Calculated properties

We ran HSE06 on r²SCAN geometries on an In atom (bonded to 5 O at 2.05 to 2.19 Å) (the lower in coupling of 2 such) in amorphous In-Ga oxide (In:Ga = 1:1) (defect-free, quenched sample 3) (remark: such values missed their lab check, which had only other elements; a learned potential made the glass) and found that its quadrupole coupling C_Q of ¹¹⁵In is -212 MHz.
We ran LAK on r²SCAN geometries on an In atom (bonded to 4 O; to 5 O without the defect; 3.46 Å from the defect) at interstitial H (charge -1; as a hydroxyl; nearest metals In at 2.7 Å, In at 2.7 Å, In at 3.0 Å, In at 3.3 Å and In at 3.5 Å) in amorphous In-Ga-Zn oxide (In:Ga:Zn = 3:1:1) (remark: such values missed their lab check, which had only other elements; a learned potential made the glass; it may ionize in a larger cell; metals trap two of the electrons, and in HSE06 such forms are almost never as stable as charge +1) and found that its quadrupole coupling C_Q of ¹¹⁵In is -221 MHz.
When an In atom (bonded to 5 O and 1 H; to 6 O without the defect; 1.96 Å from the defect) at an O vacancy holding one H (charge -1; as H on metal; the missing O was bonded to 3 In; nearest metals In at 2.0 Å, In at 2.2 Å, In at 2.3 Å, Ga at 3.2 Å and Zn at 3.6 Å) in a-InGaZnO₄ (low density, 4.75 g/cc) is calculated with LAK on r²SCAN geometries (remark: such values missed their lab check, which had only other elements; a learned potential made the glass; it may ionize in a larger cell; metals trap two of the electrons, and in HSE06 such forms are almost never as stable as charge +1; the sign means little, as η is near 1), the quadrupole coupling C_Q of ¹¹⁵In is -216 MHz.
When an In atom (bonded to 6 O at 2.08 to 2.34 Å) (the lower in coupling of 2 such) in amorphous indium-gallium oxide (3:1 In:Ga) (pristine, quenched model 4) is calculated with HSE06 on r²SCAN geometries (remark: such values missed their lab check, which had only other elements; a learned potential made the glass), the quadrupole coupling C_Q of ¹¹⁵In is -178 MHz.
When an In atom (bonded to 5 O; 3.03 Å from the defect) at an O vacancy (charge +2; the missing O was bonded to 3 Ga; nearest metals Ga at 2.0 Å, Ga at 2.1 Å, Ga at 2.5 Å, In at 3.0 Å and Ga at 3.3 Å) in amorphous indium-gallium oxide (1:5 In:Ga) is calculated with r2SCAN (remark: such values missed their lab check, which had only other elements; a learned potential made the glass; the sign means little, as η is near 1), the quadrupole coupling C_Q of ¹¹⁵In is 189 MHz and the field-gradient asymmetry η is 0.93.
We ran HSE06 on r²SCAN geometries on an In atom (with a share of the trapped electrons; neighbours O at 2.24, 2.32, 2.48 and 2.54 Å; H at 2.06 Å; nearest metal In at 2.82 Å; 2.06 Å from the defect) at an O vacancy holding one H (charge -1; as H on metal; the missing O was bonded to 1 In and 2 Zn; nearest metals Zn at 1.8 Å, Zn at 2.0 Å, In at 2.2 Å, In at 3.2 Å and Zn at 3.3 Å) in amorphous indium-zinc oxide (1:2 In:Zn) (remark: such values missed their lab check, which had only other elements; a learned potential made the glass; it may ionize in a larger cell; metals trap two of the electrons, and in HSE06 such forms are almost never as stable as charge +1) and found that its quadrupole coupling C_Q of ¹¹⁵In is -278 MHz and its field-gradient asymmetry η is 0.78.
We ran LAK on r²SCAN geometries on an In atom (bonded to 5 O at 1.99 to 2.32 Å) in amorphous indium-zinc oxide (5:1 In:Zn) (pristine, quenched model 1) (remark: such values missed their lab check, which had only other elements; a learned potential made the glass; the sign means little, as η is near 1) and found that its quadrupole coupling C_Q of ¹¹⁵In is 132 MHz.
When an In atom (bonded to 5 O; to 6 O without the defect; 2.44 Å from the defect) at an O vacancy (charge +2; the missing O was bonded to 2 In and 2 Zn; nearest metals In at 2.4 Å, Zn at 2.7 Å, In at 2.8 Å, Zn at 3.2 Å and In at 3.6 Å) in amorphous multicomponent oxide with In, Ga and Zn cations in a mole ratio of 2:1:2 is calculated with HSE06 on r²SCAN geometries (remark: such values missed their lab check, which had only other elements; a learned potential made the glass; includes a lasting rearrangement of the glass), the quadrupole coupling C_Q of ¹¹⁵In is -233 MHz.
We ran HSE06 on r²SCAN geometries on an In atom (bonded to 5 O; to 6 O without the defect; 2.35 Å from the defect) at an O vacancy (charge 0; the missing O was bonded to 3 In; nearest metals In at 1.4 Å, In at 2.1 Å, In at 2.4 Å, In at 3.3 Å and In at 3.3 Å) in amorphous indium-zinc oxide (2:1 In:Zn) (remark: such values missed their lab check, which had only other elements; a learned potential made the glass; the sign means little, as η is near 1) and found that its quadrupole coupling C_Q of ¹¹⁵In is -194 MHz.
When an In atom (bonded to 6 O at 2.11 to 2.30 Å) (the higher in coupling of 2 such) in amorphous multicomponent oxide with In, Ga and Zn cations in a mole ratio of 10:1:1 (pristine, quenched model 3) is calculated with LAK on r²SCAN geometries (remark: such values missed their lab check, which had only other elements; a learned potential made the glass), the quadrupole coupling C_Q of ¹¹⁵In is 157 MHz.
We ran r2SCAN on an In atom (bonded to 5 O; to 4 O without the defect; 3.37 Å from the defect) at an O vacancy (charge +2; the missing O was bonded to 3 In and 1 Zn; nearest metals In at 2.4 Å, Zn at 2.5 Å, In at 2.6 Å, In at 2.6 Å and In at 3.4 Å) in amorphous multicomponent oxide with In, Ga and Zn cations in a mole ratio of 2:1:1 (remark: such values missed their lab check, which had only other elements; a learned potential made the glass; the sign means little, as η is near 1) and found that its quadrupole coupling C_Q of ¹¹⁵In is -311 MHz and its field-gradient asymmetry η is 0.90.
When an In atom (bonded to 6 O at 2.05 to 2.41 Å) in amorphous In-Ga-Zn oxide (In:Ga:Zn = 2:2:1) (defect-free, quenched sample 8) is calculated with r²SCAN with semicore states (remark: such values missed their lab check, which had only other elements; a learned potential made the glass), the quadrupole coupling C_Q of ¹¹⁵In is -271 MHz.
We ran r2SCAN on an In atom (bonded to 5 O; 3.44 Å from the defect) at interstitial H (charge +1; as a hydroxyl; nearest metals Zn at 2.5 Å, In at 2.7 Å, Ga at 2.8 Å, Ga at 3.0 Å and In at 3.1 Å) in amorphous multicomponent oxide with In, Ga and Zn cations in a mole ratio of 3:1:2 (remark: such values missed their lab check, which had only other elements; a learned potential made the glass; the structure isn't a minimum in HSE06; the sign means little, as η is near 1) and found that its quadrupole coupling C_Q of ¹¹⁵In is -308 MHz and its field-gradient asymmetry η is 0.92.
When an In atom (bonded to 6 O; 3.93 Å from the defect) at an O vacancy holding two H (charge 0; as two H on metals; the missing O was bonded to 1 In, 1 Ga and 1 Zn; nearest metals Zn at 1.9 Å, Ga at 1.9 Å, In at 2.3 Å, Zn at 3.4 Å and Zn at 3.5 Å) in amorphous multicomponent oxide with In, Ga and Zn cations in a mole ratio of 5:1:6 is calculated with HSE06 on r²SCAN geometries (remark: such values missed their lab check, which had only other elements; a learned potential made the glass), the quadrupole coupling C_Q of ¹¹⁵In is 134 MHz.
When an In atom (bonded to 6 O; 2.70 Å from the defect) at an O vacancy holding two H (charge +2; as one H on metal and a hydroxyl; the missing O was bonded to 2 In, 1 Ga and 1 Zn; nearest metals Ga at 1.9 Å, Zn at 2.4 Å, In at 2.7 Å, In at 3.0 Å and In at 3.7 Å) in amorphous multicomponent oxide with In, Ga and Zn cations in a mole ratio of 3:2:1 is calculated with LAK on r²SCAN geometries (remark: such values missed their lab check, which had only other elements; a learned potential made the glass; the sign means little, as η is near 1), the quadrupole coupling C_Q of ¹¹⁵In is -243 MHz.
We ran r2SCAN on an In atom (bonded to 6 O; 3.62 Å from the defect) at an O vacancy (charge 0; the missing O was bonded to 4 Zn; nearest metals Zn at 1.6 Å, Zn at 1.7 Å, Zn at 1.8 Å, Zn at 1.9 Å and Zn at 2.7 Å) in amorphous In-Ga-Zn oxide (In:Ga:Zn = 1:3:6) (remark: such values missed their lab check, which had only other elements; a learned potential made the glass) and found that its quadrupole coupling C_Q of ¹¹⁵In is -118 MHz and its field-gradient asymmetry η is 0.38.
We ran HSE06 on r²SCAN geometries on an In atom (bonded to 6 O; 3.91 Å from the defect) at interstitial H (charge -1; as H on metal; nearest metals In at 1.8 Å, In at 1.9 Å, Zn at 2.2 Å, Zn at 2.9 Å and Zn at 3.2 Å) in amorphous multicomponent oxide with In, Ga and Zn cations in a mole ratio of 1:1:2 (remark: such values missed their lab check, which had only other elements; a learned potential made the glass; usually not the lowest form at this charge; includes a lasting rearrangement of the glass) and found that its quadrupole coupling C_Q of ¹¹⁵In is -208 MHz.
We ran r2SCAN on an In atom (with a share of the trapped electrons; neighbours O at 2.18, 2.19, 2.28, 2.31 and 2.52 Å; nearest metal In at 2.91 Å; 1.89 Å from the defect) at an O vacancy holding one H (charge -1; as H on metal; the missing O was bonded to 2 In, 1 Ga and 1 Zn; nearest metals In at 1.8 Å, In at 1.9 Å, In at 2.7 Å, In at 3.3 Å and Ga at 3.6 Å) in amorphous multicomponent oxide with In, Ga and Zn cations in a mole ratio of 5:1:3 (remark: such values missed their lab check, which had only other elements; a learned potential made the glass; it may ionize in a larger cell; metals trap two of the electrons, and in HSE06 such forms are almost never as stable as charge +1; the sign means little, as η is near 1) and found that its quadrupole coupling C_Q of ¹¹⁵In is -232 MHz and its field-gradient asymmetry η is 0.95.
When an In atom (bonded to 6 O; 3.58 Å from the defect) at an O vacancy holding two H (charge 0; as two H on metals; the missing O was bonded to 1 Ga and 3 Zn; nearest metals Zn at 1.7 Å, Zn at 1.9 Å, Zn at 1.9 Å, Ga at 2.4 Å and In at 3.5 Å) in amorphous In-Ga-Zn oxide (In:Ga:Zn = 1:2:1) is calculated with LAK on r²SCAN geometries (remark: such values missed their lab check, which had only other elements; a learned potential made the glass; includes a lasting rearrangement of the glass; the sign means little, as η is near 1), the quadrupole coupling C_Q of ¹¹⁵In is 203 MHz.
When an In atom (bonded to 5 O at 2.05 to 2.23 Å) in amorphous In-Ga-Zn oxide (In:Ga:Zn = 4:1:1) (defect-free, quenched sample 3) is calculated with LAK on r²SCAN geometries (remark: such values missed their lab check, which had only other elements; a learned potential made the glass; the sign means little, as η is near 1), the quadrupole coupling C_Q of ¹¹⁵In is 205 MHz.
We ran r2SCAN on an In atom (bonded to 5 O at 2.11 to 2.21 Å) (the lower in coupling of 2 such) in amorphous multicomponent oxide with In, Ga and Zn cations in a mole ratio of 2:3:1 (pristine, quenched model 2) (remark: such values missed their lab check, which had only other elements; a learned potential made the glass) and found that its quadrupole coupling C_Q of ¹¹⁵In is -124 MHz and its field-gradient asymmetry η is 0.67.
We ran LAK on r²SCAN geometries on an In atom (bonded to 5 O at 2.04 to 2.19 Å) in amorphous In-Ga oxide (In:Ga = 1:2) (defect-free, quenched sample 2) (remark: such values missed their lab check, which had only other elements; a learned potential made the glass) and found that its quadrupole coupling C_Q of ¹¹⁵In is 318 MHz.
We ran r²SCAN with semicore states on an In atom (bonded to 5 O at 2.10 to 2.26 Å) in amorphous In-Zn oxide (In:Zn = 1:3) (defect-free, quenched sample 1) (remark: such values missed their lab check, which had only other elements; a learned potential made the glass) and found that its quadrupole coupling C_Q of ¹¹⁵In is 267 MHz.
We ran LAK on r²SCAN geometries on an In atom (bonded to 5 O; 3.51 Å from the defect) at an O vacancy (charge 0; the missing O was bonded to 1 In and 2 Ga; nearest metals Ga at 1.5 Å, Ga at 1.6 Å, In at 2.7 Å, Zn at 3.3 Å and In at 3.5 Å) in amorphous In-Ga-Zn oxide (In:Ga:Zn = 1:3:2) (remark: such values missed their lab check, which had only other elements; a learned potential made the glass) and found that its quadrupole coupling C_Q of ¹¹⁵In is -217 MHz.